We ran HSE06 on the (100) surface of Ga4As3P (space group P-43m) (ending in half a plane of As over 2 Ga, from the bulk band edges) and found that its ionization energy is 5.5 eV.
When a (11-20) slab of AlCdSbTe (space group R3m, #160) (AlCdSbTe termination above AlCdSbTe, from the bulk band edges) is calculated with HSE06, the ionization energy is 5.4 eV.
When a (0001) slab of CaO6TeTi (space group P312, #149) (a half layer of Ca termination above 3 O, from the bulk band edges) is calculated with r2SCAN, the ionization energy is 5.7 eV.
When a (001) slab of MgScSe4Y (space group Imma, #74) (a half layer of Mg termination above 2 Se, from the bulk band edges) is calculated with r²SCAN+rVV10, the ionization energy is 5.5 eV.
When a (121) slab of Cu3Mo2O9 (space group P-1, #2) (a half layer of O termination above Cu, from the bulk band edges) is calculated with r2SCAN, the ionization energy is 6.9 eV.
We ran HSE06 on a (010) slab of C8H8Br2CoN2S2 (space group C2/c, #15) (2 Br termination above 4 H, from the bulk band edges) and found that its ionization energy is 6.9 eV.
We ran r2SCAN on the (110) surface of MgZnO2 (space group I-42d) (ending in MgZnO2 over MgZnO2, from the bulk band edges) and found that its ionization energy is 6.0 eV.
When a (10-10) slab of AlMnNd3S7 (space group P63, #173) (a half layer of Mn termination above 2 S, from the bulk band edges) is calculated with HSE06 (remark: 4f levels left out), the ionization energy is 5.5 eV.
We ran r2SCAN on a (001) slab of H4Na2O4Zn (space group P21/c, #14) (H (out of OH) termination above O, H, Na, O (out of OH) and Zn, from the bulk band edges) and found that its ionization energy is 5.4 eV.
We ran HSE06 on the (11-1) surface of MgZn3O4 (space group Cm) (ending in MgZnO2 over Zn2O2, from the bulk band edges) and found that its ionization energy is 6.4 eV.
When the (010) surface of DyP5 (space group P21/m) (ending in P over P and P, from the bulk band edges) is calculated with HSE06 (remark: 4f levels left out), the ionization energy is 5.6 eV.
When a (210) slab of ordered Mg0.75Zn0.25Te (space group P-43m, #215) (Te termination above MgZn, from the bulk band edges) is calculated with HSE06, the ionization energy is 6.2 eV.
When a (10-11) slab of alpha-GaO4P (space group P3121, #152) (a half layer of Ga termination above GaO, from the bulk band edges) is calculated with r2SCAN, the ionization energy is 9.2 eV.
When a (10-17) slab of ordered CaSe0.5S0.5 (space group R-3m, #166) (a half layer of S termination above Ca, from the bulk band edges) is calculated with HSE06, the ionization energy is 5.6 eV.
When a (10-12) slab of Ca2IN (space group P63/mmc, #194) (a half layer of Ca termination above CaI, from the bulk band edges) is calculated with r2SCAN, the ionization energy is 3.8 eV.
We ran HSE06 on a (100) slab of Cu4P3Se4 (space group P-1, #2) (Cu termination above P, from the bulk band edges) and found that its ionization energy is 5.7 eV.